crystal & case & method & remark & result \\
\hline
monoclinic zirconia & Mo_Zr, net spin 0 μB at charge +2 and 1 μB at charge +1 & DFT (r2SCAN) & the host also self-traps holes; such values missed their lab check & free-to-bound emission linewidth at 0 K (hole capture in charge state +1) 0.50 eV \\
gas-phase silylation reaction TiCl4 + Si2Cl6 → Ti(SiCl3)Cl3 + SiCl4 & - & transition-state theory with Eckart tunneling on ωB97M-V//ωB97X-D3(BJ) & not checked against measurements & log10 of the reaction efficiency k/k_coll at 100 °C in the high-pressure limit -37.1; log10 of the reaction efficiency k/k_coll at 200 °C in the high-pressure limit -30.5; log10 of the reaction efficiency k/k_coll at 300 °C in the high-pressure limit -26.1; log10 of the reaction efficiency k/k_coll at 400 °C in the high-pressure limit -23.1 \\
W (110), bare & reaction MoCp2H2 → MoH(C5H5)2* + H* (MoCp2H2 = bis(cyclopentadienyl)dihydridomolybdenum) at a full inhibitor layer of bis(dimethylamino)dimethylsilane (bound by SiMe2(NMe2)2 → SiC4H12N* + C2H6N*; 1.3 per nm²), less one molecule per cell,, 1.48 nm² cell, gas at 10 Pa & transition-state theory on r²SCAN+rVV10 & not checked against measurements; with estimated vibrations & Arrhenius activation energy E_a with the adsorbed state as initial state, T = 250 °C 0.48 eV; log10 of the first-order pre-exponential factor for reaction of the adsorbed species in s⁻¹ at 250 °C 13.1; base-10 logarithm of the unimolecular rate constant from the adsorbed state in s⁻¹ at 250 °C 8.5; log10 of the back-reaction rate constant in s⁻¹ at 250 °C 9.8; log10 of the reactive sticking coefficient at 250 °C 0.0 \\
non-crystalline In-Zn oxide of metal composition In:Zn = 1:1 & O atom (bonded to 4 In at 2.12 to 2.33 Å), defect-free, quenched sample 3 & HSE06 on r²SCAN geometries & such values missed their lab check; a learned potential made the glass & nuclear quadrupole coupling constant C_Q of ¹⁷O 2.46 MHz \\